{"formula": "α-cristobalite SiO2(101) with 4.9 Q³ silanols/nm²", "case": "surface O atom (bonded to Si, and to Si of the adsorbate; 0.1 Å above the adsorbate-free surface's top heavy atom) beside the adsorbed product of the step O-SiMe2(NMe2)* → O-SiHMe2* + MeN=CH2 (earlier: SiMe2(NMe2)2 binds at O-H and loses NMe2 as HNMe2), θ = 0.61 nm⁻²", "xc": "r²SCAN+rVV10", "remark": "the product may have lower forms", "oxygen–silicon bond length [Å]": 1.60, "d(O–Si_ads) [Å]": 1.64}
{"formula": "non-crystalline In–Ga–Zn oxide with [In]:[Ga]:[Zn] = 1:1:2", "case": "O atom (bonded to 2 In and 2 Zn; 3.71 Å from the defect) at an O vacancy (charge +2; the missing O was bonded to 1 In and 3 Zn; nearest metals In at 2.1 Å, Zn at 2.3 Å, Zn at 2.5 Å, Zn at 2.8 Å and Ga at 3.4 Å)", "xc": "r2SCAN meta-GGA", "remark": "not checked against measurements; a learned potential made the glass; without the cell's charged background, about 0.2 eV higher per unit of positive charge; with the core hole its sign may differ", "initial-state ΔBE(O 1s) vs. the O mean in the defect-free film [eV]": 0.47, "O 1s binding energy shift without final-state effects, relative to the same atom in the absence of the defect [eV]": -0.04}
{"formula": "clean β-Ga2O3(010) surface", "case": "surface Ga atom (bonded to 3 O, and to Cl of the adsorbate; 0.1 Å below the adsorbate-free surface's top heavy atom; one of 2 alike) beside the adsorbed product of the step HfCl4 → HfCl3* + Cl*, θ = 0.73 nm⁻²", "xc": "r²SCAN ΔSCF on r²SCAN+rVV10 geometries", "remark": "its lab check passed, but had no case like this; the surface is metastable, as it has a lower form; the product may have lower forms", "Ga 2p3/2 binding energy shift relative to the substrate peak [eV]": 0.65, "Ga 2p3/2 core-level shift excluding final-state screening, relative to the same line of the substrate [eV]": 0.77, "final-state relaxation term in BE(Ga 2p3/2) − BE(substrate Ga 2p3/2) [eV]": -0.12}
{"formula": "tetragonal calcium ruthenium germanide CaRu2Ge2", "sg": "I4/mmm, tetragonal", "case": "r²SCAN geometry", "xc": "LAK", "⟨vF⟩ [×10⁵ m/s]": 4.41}
{"formula": "the gas-phase dissociation CHF2CN → CHF2 + CN", "case": "parent molecule: difluoroacetonitrile", "xc": "PBE0-D3(BJ)//ωB97X-D3(BJ)", "remark": "not checked against measurements", "BDE at 0 K [eV]": 4.86}
{"formula": "gaseous 4-methylamino-3-penten-2-one (Hacnac)", "case": "C atom (bonded to H and 2 C), free molecule", "xc": "RPBE ΔSCF on r²SCAN+rVV10 geometries", "C 1s binding energy (referenced to the vacuum level, calibrated to one measured line) [eV]": 289.26, "ΔEB(C 1s) relative to C bound to 4 H in CH4(g) [eV]": -1.58}
{"formula": "fcc Ir(110) under a thin melt-quenched SiO2 layer", "case": "layer of 38 atoms per nm², mean of 2 samples, 125 Å² surface cell", "xc": "r2SCAN meta-GGA", "remark": "not checked against measurements; a learned potential made the layer", "fraction of reflected electrons with conserved in-plane wavevector": 0.43, "share of reflected electrons that change band": 0.42}
{"formula": "SiH2 on 1 ML fcc-site H preadsorbed on Ru(0001)", "case": "molecularly adsorbed at 0.99 per nm²", "xc": "vdW-DF2", "remark": "a bond of the surface opens", "shortest bond from adsorbate Si to surface Ru [Å]": 2.42}